[a collision-limit estimate on PBE0-D3(BJ)] gas-phase reaction ScCp2(SiMe3) → ScCp2 + SiMe3 (remark: not checked against measurements): upper-limit estimate of log10(k∞ / s⁻¹) at T = 200 °C = -3.5, upper-limit estimate of log10(k∞ / s⁻¹) at T = 300 °C = 0.5, upper-limit estimate of log10(k∞ / s⁻¹) at T = 400 °C = 3.3